| Compound | Space group | Theory | Remark | ΔE$_{mix}$ vs. P31m MgZn$_5$Se$_4$Te$_2$ and P31m MgHg$_5$Se$_4$Te$_2$ [meV/atom] |
|---|---|---|---|---|
| MgZnHg$_4$Se$_4$Te$_2$ | Cm | WC | doubtful: it includes the strain energy of another functional's geometry | -1.791 |
| MgZn$_2$Hg$_3$Se$_4$Te$_2$ | Cm | WC | doubtful: it includes the strain energy of another functional's geometry | 0.055 |